Simulation summary

When the recoil ejection of HfF from the surface of rearranged form of amorphous HfO2 with F, then modified (O replaced by 2 F: 0.8 per nm²) (HfF pushed outward along the surface normal as a whole, 2 Hf-O and 5 Hf-F bonds to the substrate, Hf 1.77 Å under the highest atom, 1.19 nm² surface cell, 0 K) is calculated with r²SCAN molecular dynamics (remark: not checked against measurements; a learned potential made the glass), the estimated residual outward kinetic energy of HfF5 after escape, for a recoil energy of 17.59 eV is 1.80 eV and the estimated residual outward kinetic energy of HfF4 after escape, for a recoil energy of 29.31 eV is 15.77 eV.